When the reaction O-H* + AlMe2(OiPr) → O-AlMe(OiPr)* + CH4 (first ligand exchange) on amorphous SiO2 with 4.1 OH per nm² (1.45 nm² cell) is calculated with HSE06-D3(BJ)//r²SCAN+rVV10 (remark: not checked against measurements; includes a rearrangement after desorption; one patch of a glass that a learned potential made; the reference surface relaxed to a lower form), the energy cost of desorbing the gaseous product from the surface is -0.76 eV.

We ran r²SCAN+rVV10 on the reaction H* + H* → H2(g) (recombinative desorption; both atoms leave one Si atom) with both atoms from the first of two neighbouring top atoms that aren't dimerised (SiH-H and SiH-H) on H-covered Si(001)-2×1, strained by +3.0% in its plane (2.51 nm² cell) (remark: not checked against measurements; includes a rearrangement after desorption) and found that its energy cost of desorbing the gaseous product from the surface is -0.10 eV.